r²SCAN+rVV10 predicts that C<sub>12</sub>H<sub>6</sub>N<sub>4</sub> (C2/c, no. 15) has an electron density of states mass of 2.6 m_e, an effective density of conduction states at 300 K of 1.1e+20 per cm³, a distance to the next conduction band of 0.04 eV, a hole mass of 2.8 m_e, a hole density of states mass of 8.0 m_e and an effective density of valence states at 300 K of 5.7e+20 per cm³. r²SCAN+rVV10 gives Y<sub>4</sub>GeTe<sub>3</sub> (Cmmm, no. 65) a mean interband ε2 from 800 to 2500 nm of 6.0. r²SCAN+rVV10 predicts that K2Tl3InI6 (C2/m) has a mean Bader basin volume (K) of 22.6 Å³, a mean Bader basin volume (Tl) of 34.1 Å³, a mean Bader basin volume (In) of 32.8 Å³ and a mean Bader basin volume (I) of 54.4 Å³. r²SCAN+rVV10 gives AcI2Cl (Cmcm) a field gradient Vzz (Ac) of -16.1 ×10²¹ V/m², a field gradient's asymmetry (Ac) of 0.04, a field gradient Vzz (I) of -7.38 ×10²¹ V/m², a field gradient's asymmetry (I) of 0.91, a quadrupole coupling size (I) of 123 MHz and a highest NQR line (I) of 33.0 MHz. r²SCAN+rVV10 gives RhTe<sub>6</sub>Br<sub>3</sub> (R-3c, no. 167) a distance to the next valence band of 0.00 eV. DFT-r2SCAN gives Al<sub>3</sub>CoSc (Pnma, no. 62) a mean Bader basin volume (Sc) of 12.6 Å³, a mean Bader basin volume (Co) of 30.3 Å³ and a mean Bader basin volume (Al) of 12.6 Å³. r²SCAN+rVV10 predicts that InBaSe<sub>2</sub> (P2<sub>1</sub>/c, no. 14) has a plasma frequency of 1.81 eV, a rms Fermi velocity of 5.48 ×10⁵ m/s, a resistivity times mean free path of 88.4 ×10⁻¹⁶ Ω m², a lowest plasma frequency of 0.38 eV, a highest plasma frequency of 3.02 eV and a resistivity times mean free path along best axis of 32.8 ×10⁻¹⁶ Ω m². DFT-r2SCAN predicts that AlAuTa (I4mm, no. 107) has a states at Fermi level with spin-orbit coupling of 0.54 per eV per atom. r²SCAN+rVV10 gives C<sub>12</sub>H<sub>16</sub>FNO<sub>4</sub> (P-1, no. 2) a mean Bader basin volume (C) of 8.7 Å³, a mean Bader basin volume (H) of 5.8 Å³, a mean Bader basin volume (O) of 15.2 Å³, a mean Bader basin volume (N) of 10.2 Å³ and a mean Bader basin volume (F) of 15.7 Å³. DFT-r2SCAN predicts that KNaCmTaO<sub>5</sub> (P4/nmm, no. 129) has an electrons per atom (filled shells, K 3p) of 6.0, a band centre from the valence band top (filled shells, K 3p) of -13.78 eV, an electrons per atom (filled shells, Cm 6d) of 1.1, a band centre from the valence band top (filled shells, Cm 6d) of -3.80 eV, an electrons per atom (filled shells, Cm 5f) of 7.1 and a band centre from the valence band top (filled shells, Cm 5f) of -1.26 eV. DFT-r2SCAN predicts that LaMgCu2Ga2 (P-3m1) has a wavelength (dip in reflectance) of 580 nm and a reflectance (dip in reflectance) of 46 %. r²SCAN+U+rVV10 predicts that VTlAsI<sub>6</sub> (P312, no. 149) has a sizes of spin moments (with spin-orbit coupling, V) of 2.66 μB. r²SCAN+rVV10 predicts that In<sub>3</sub>FrBr<sub>8</sub> (P-3m1, no. 164) has a formation energy of -1.05 eV/atom. r²SCAN + spin-orbit coupling predicts that BaNb<sub>2</sub>O<sub>11</sub>P<sub>2</sub> (R-3c, no. 167) has a valence spin splitting of 0.00 meV, a valence spin splitting coefficient α of 0.00 eV Å, a conduction spin splitting of 0.00 meV and a conduction spin splitting coefficient α of 0.00 eV Å. DFT-r2SCAN predicts that Cu<sub>2</sub>YSi<sub>2</sub> (P4/nmm, no. 129) has a mean Bader charge (Y) of 1.72 e, a mean Bader charge (Cu) of -0.53 e and a mean Bader charge (Si) of -0.33 e. DFT-r2SCAN predicts that In<sub>3</sub>Pd<sub>2</sub>Sr (C2/m, no. 12) has a resistivity times mean free path along worst axis of 37.0 ×10⁻¹⁶ Ω m². r²SCAN+U+rVV10 shifted to the HSE06 gap gives VTl<sub>3</sub>Cl<sub>7</sub> (Cm, no. 8) a refractive index at 589 nm (at 5° from c) of 1.66, a refractive index at 589 nm (along b) of 1.82 and a refractive index at 589 nm (nearly perpendicular to the bc plane) of 2.36. r²SCAN+U gives NpRbSbO<sub>6</sub> (Imma, no. 74) an electrons per atom (filled shells, Sb 5s) of 0.7, a band centre from the valence band top (filled shells, Sb 5s) of -7.99 eV, an electrons per atom (filled shells, Sb 5p) of 1.0, a band centre from the valence band top (filled shells, Sb 5p) of -4.62 eV, an electrons per atom (filled shells, O 2p) of 4.7 and a band centre from the valence band top (filled shells, O 2p) of -2.24 eV. DFT-r2SCAN predicts that BiSbO3 (C2/c) has an electrons per atom (filled shells, Bi 6s) of 1.8, a band centre from the valence band top (filled shells, Bi 6s) of -8.57 eV, an electrons per atom (filled shells, Bi 6p) of 1.3, a band centre from the valence band top (filled shells, Bi 6p) of -4.02 eV, an electrons per atom (filled shells, Sb 5s) of 1.5 and a band centre from the valence band top (filled shells, Sb 5s) of -6.31 eV. DFT-r2SCAN gives NaSr3NbO6 (R-3c) an elastic constant (C11) of 176 GPa, an elastic constant (C12) of 75.9 GPa, an elastic constant (C13) of 52.9 GPa, an elastic constant (C33) of 195 GPa, an elastic constant (C44) of 57.8 GPa and an elastic constant (C14) of 0.2 GPa. DFT-r2SCAN predicts that the 151Eu Mössbauer spectrum of EuGa3(BO3)4 (C2) has an isomer shift against EuF3 (Eu) of 0.8 mm/s. r²SCAN+rVV10 predicts that C<sub>21</sub>H<sub>15</sub>NS<sub>2</sub> (P-1, no. 2) has an electron mass (at 25° from [1−10]) of 3.6 m_e, an electron mass (at 22° from [011]) of 6.0 m_e and an electron mass (at 4° from [11−1]) of 18 m_e. DFT-r2SCAN gives CuAcSrO<sub>4</sub> (Cmcm, no. 63) an electron density of states mass of 2.0 m_e, an effective density of conduction states at 300 K of 7.1e+19 per cm³, a distance to the next conduction band of its spin of 0.23 eV, a hole mass of 0.44 m_e, a hole density of states mass of 1.5 m_e and an effective density of valence states at 300 K of 4.7e+19 per cm³. DFT-r2SCAN gives Ga<sub>6</sub>Cr<sub>2</sub>Zr<sub>3</sub> (Pmmn, no. 59) a plasma frequency of 1.88 eV, a rms Fermi velocity of 2.11 ×10⁵ m/s, a resistivity times mean free path of 31.7 ×10⁻¹⁶ Ω m², a lowest plasma frequency of 1.82 eV, a highest plasma frequency of 1.91 eV and a resistivity times mean free path along best axis of 28.2 ×10⁻¹⁶ Ω m². r²SCAN + spin-orbit coupling gives AuNi<sub>6</sub>Fe (P4/mmm, no. 123) a magnetic anisotropy constant of 0.63 MJ/m³, a magnetic anisotropy energy of 0.052 meV per magnetic atom, a magnetic anisotropy field of 1.8 T, a magnetic hardness parameter of 0.99, a bound on the energy product of 162 kJ/m³ and a spin magnetisation of 0.90 T. DFT-r2SCAN gives Al<sub>2</sub>In<sub>2</sub>Sr (I4/mmm, no. 139) a permittivity at 633 nm (ε1) of 0.57 and a permittivity at 633 nm (ε2) of 30. DFT-r2SCAN predicts that PdZrP (P-62m, no. 189) has a states at the Fermi level of 0.68 per eV per atom. r²SCAN+U predicts that VZnO<sub>3</sub> (P-1, no. 2) has a mean Bader basin volume (Zn) of 10.5 Å³, a mean Bader basin volume (V) of 7.8 Å³ and a mean Bader basin volume (O) of 16.2 Å³. r²SCAN+U predicts that FeSeO<sub>3</sub>F (P2<sub>1</sub>/c, no. 14) has an elastic constant (C11) of 85.3 GPa, an elastic constant (C12) of 38.7 GPa, an elastic constant (C13) of 49.5 GPa, an elastic constant (C22) of 96.2 GPa, an elastic constant (C23) of 63.6 GPa and an elastic constant (C33) of 209 GPa. DFT-r2SCAN gives TlY2PuO8 (Cmmm) a sizes of spin moments (with spin-orbit coupling, Pu) of 1.08 μB. DFT-r2SCAN gives RbNdTa2O7 (P4/mmm) an elastic constant (C11) of 263 GPa, an elastic constant (C12) of 6.9 GPa, an elastic constant (C13) of 45.7 GPa, an elastic constant (C33) of 106 GPa, an elastic constant (C44) of 7.0 GPa and an elastic constant (C66) of 64.4 GPa. DFT-r2SCAN gives Ag<sub>2</sub>La<sub>5</sub>Sb (I4/mcm, no. 140) a sizes of spin moments (with spin-orbit coupling, La) of 0.13 μB and a net spin moment (with spin-orbit coupling) of 1.58 μB per formula unit.